Calculated properties

tetragonal La-Au-Al compound LaAuAl₃ (I4mm), palladium dopant on a gold site, on 1 of 5 sublattice sites; MACE-MPA-0 (machine-learned potential); substitution energy: -0.35 eV
trigonal TiSiC₂ (P3m1), phosphorus dopant on a carbon site (site 6 of 6), on 1 of 24 sublattice sites; MACE-MPA-0 (machine-learned potential); substitution energy: 0.30 eV
monoclinic scandium indium nitride Sc₃InN₄ (C2/m), aluminum dopant on an indium site, on 1 of 6 sublattice sites; DFT (r2SCAN); substitution energy: -2.32 eV
orthorhombic GeTiO₄ (Cmmm), niobium dopant on a titanium site, on 1 of 4 sublattice sites; DFT-PBE; substitution energy: 1.27 eV
orthorhombic MoB₄ (molybdenum tetraboride) (Immm), carbon dopant on a boron site, on 1 of 20 sublattice sites; DFT (r2SCAN) (remark: doubtful: it includes the strain energy of another functional's geometry); substitution energy: 1.92 eV
rhombohedral Ti₃HfCN₃ (R3m), vanadium dopant on a titanium site (site 1 of 3), biaxial ε∥ = +4.5% on (0001), doping level 1/12; MACE-MPA-0 (machine-learned potential); substitution energy: 1.59 eV
orthorhombic gallium aluminum arsenide Ga₃AlAs₄ (I222), tin dopant on an aluminum site, biaxial ε∥ = +0.5% on (100), doping level 1/4; PBEsol+D3 (remark: doubtful: it includes the strain energy of another functional's geometry); substitution energy: 1.49 eV
CaBe2Ge2 (P4/nmm), Hf substituting for Ca, 1 in 8; MACE-MPA-0 (machine-learned potential); substitution energy: 1.30 eV
rocksalt tantalum(IV) carbide, phosphorus dopant on a carbon site, on 1 of 16 sublattice sites; DFT-PBEsol; substitution energy: 1.82 eV
W4SSe7 (Pm), P substituting for Se (site 2 of 7), 1 in 14; PET-OMat-S (machine-learned potential) (remark: doubtful: it includes the strain energy of another functional's geometry); substitution energy: 0.93 eV
rhombohedral Sb₂Se₂Te (R3m), bromine dopant on a tellurium site, biaxial ε∥ = +2% on (0001), doping level 1/7; MACE-MPA-0+D3(BJ) (machine-learned potential); substitution energy: -0.71 eV
monoclinic niobium(IV) telluride, indium dopant on a niobium site (site 1 of 2), on 1 of 9 sublattice sites; PET-OMat-S (machine-learned potential) (remark: doubtful: it includes the strain energy of another functional's geometry); substitution energy: 2.25 eV
rhombohedral GeSi₃ (R-3m), nitrogen dopant on a germanium site, on 1 of 8 sublattice sites; MACE-MPA-0 (machine-learned potential); substitution energy: 0.85 eV
tetragonal calcium copper tin selenide CaCu₂SnSe₄ (I-4), nickel dopant on a copper site (site 1 of 2), on 1 of 8 sublattice sites; PW91 (remark: doubtful: it includes the strain energy of another functional's geometry); substitution energy: 0.54 eV
CuAu-type LiBi, germanium dopant on a bismuth site, on 1 of 16 sublattice sites; PET-OMat-S (machine-learned potential); substitution energy: 0.40 eV
trigonal Pt-Al compound Pt₂Al₃ (P-3m1), germanium dopant on an aluminum site (11-fold site), on 1 of 18 sublattice sites; DFT-PBE (remark: doubtful: it includes the strain energy of another functional's geometry); substitution energy: 1.36 eV
monoclinic GeSi₅ (C2/m), arsenic dopant on a germanium site, on 1 of 6 sublattice sites; DFT (LDA) (remark: doubtful: it includes the strain energy of another functional's geometry); substitution energy: 0.36 eV
trigonal titanium cobalt nickel silicide TiCoNiSi₆ (P3m1), ruthenium dopant on a cobalt site, on 1 of 4 sublattice sites; RPBE (remark: doubtful: it includes the strain energy of another functional's geometry); substitution energy: 0.69 eV
WMoSe4 (P-6m2), P substituting for Se (next to 3 Mo), under -1.6% of biaxial strain in the (0001) plane, 1 in 16; SevenNet-0+D3(BJ) (machine-learned potential); substitution energy: 0.51 eV
Li2SrGeS4 (I-42m), Ga substituting for Ge, under +0.8% of biaxial strain in the (001) plane, 1 in 4; PET-MAD-S 1.6 (machine-learned potential); substitution energy: 0.12 eV
tetragonal Ti-Cu compound Ti₂Cu (I4/mmm), molybdenum dopant on a titanium site, on 1 of 18 sublattice sites; DFT-PBEsol; substitution energy: 0.89 eV
Pt (platinum), substitutional palladium atom, on 1 of 27 sublattice sites; PET-OMat-S (machine-learned potential); substitution energy: -0.13 eV
rhombohedral AlTaCSi (R3m), antimony dopant on a silicon site, on 1 of 7 sublattice sites; DFT-PBE; substitution energy: 0.57 eV
TiMoN2 (P-6), W substituting for Mo (site 1 of 3), 1 in 9; SevenNet-l3i5 (machine-learned potential); substitution energy: 0.22 eV